Crystal  Space group  System  Theory  Calculated bandgap [eV]
K2AgInF6  Fm-3m, no. 225  -  PBE  1.50
W3MoGeSi7  Cm, no. 8  +2.4% biaxial strain parallel to (001), zero out-of-plane strain  r²SCAN+rVV10  0.00
ZrSi2O6  C222  +2% uniaxial strain along [100]  GLLB-SC  8.90
AgAl5S8  F-43m  at 9 GPa  PBE+D3(BJ)  1.60